Calculated properties

| Compound | Symmetry | System | Method | Computed band gap [eV] | lab value |
|---|---|---|---|---|---|
| Sn2P2Te5 | P-3m1 | - | LDA | 0.00 | - |
| AuBaSiGe2 | I4mm | - | HSE06 | 0.00 | - |
| Bi2O2Se (bismuth oxyselenide) | I4/mmm | shear strain of +1.5% between the [001] and [110] directions | PBE0 | 1.77 | - |
| TaScP2 | P4/mmm | using the ScZrP2 cell parameters | r2SCAN+SOC | 0.00 | - |
| Ta2O5 (ditantalum pentoxide) | Cmmm | shear strain of +4.5% between the [001] and [100] directions | PBEsol | 2.08 | unstrained Ta2O5 (phase not stated): band gap = 4.2 eV (300 K) |
| Ru3Hf2Zr | P4/mmm | using the ZrTi2Ru3 cell parameters | HSE06 | 0.00 | - |
| GaAl2Co2Si | Imma | - | PBEsol | 0.00 | - |
| Zr2N | I41/amd | - | HSE12s+SOC | 0.00 | - |
| In2CaSe4 | I422 | - | LDA | 1.40 | - |
| Pt2NbSSe5 | P3m1 | - | LDA | 0.00 | - |
| W2Si | P-3m1 | using the W2Al cell parameters | HSE06 | 0.00 | - |
| InAu4La | F-43m | - | TASK | 0.00 | - |
| AuNiSr4 | P4/mmm | - | PBEsol+SOC | 0.00 | - |
| ScGaN2 | P2/m | +1.2% biaxial strain in the (100) plane | HSE06 | 2.39 | - |
| PbSiC | Cm | - | GAM | 0.00 | - |
| alpha-magnesium dihydride | - | - | PBEsol | 3.48 | - |
| PtNb4 | R-3m | - | HSE06 | 0.00 | - |
| Mg2Pb3Se2Te3 | Imm2 | - | HSE06 | 1.31 | - |
| Sc2HgSe2Te2 | C2 | - | HSE06 | 1.75 | - |
| Fe4VNb3Sb4 | P-43m | - | GW (G₀W₀@PBEsol) | 0.31 | - |
| RhPdNb6 | Pm-3 | - | HSE06 | 0.00 | - |
| AuV2C | R-3m | - | LDA | 0.00 | - |
| Ga4NPAs2 | P-42m | - | mBEEF | 0.00 | - |
| KBrCl2 | P63/mmc | - | M08-SO | 6.40 | - |
| Zn3S2Se | R3m | +4.5% biaxial (0001) strain at constant perpendicular cell length | HSE06 | 2.50 | - |
| KPS3 | Immm | - | r2SCAN | 1.99 | - |
| CsNaMoCl6 | P312 | +2.4% biaxial strain in the (0001) plane, other dimensions held | r2SCAN+rVV10 | 0.27 | - |
| BiSbNb2O8 | I-4 | - | LDA | 2.20 | - |
| GaCs2Cl5 | I4mm | - | HSE06 | 4.93 | - |
| ordered Si0.5Ge0.5 | Imm2 | P = 0.5 GPa | HSE06 | 0.55 | Si0.5Ge0.5 (alloy, amorphous): optical gap = 1.43 eV (film, hydrogenated a-Si,Ge:H, about 50 at.% Ge, magnetron sputtered, Tauc plot) |
| Al7P3As3Sb | R3m | - | HISS+SOC | 0.75 | - |
| In3P2N | I-4m2 | - | TM | 0.00 | - |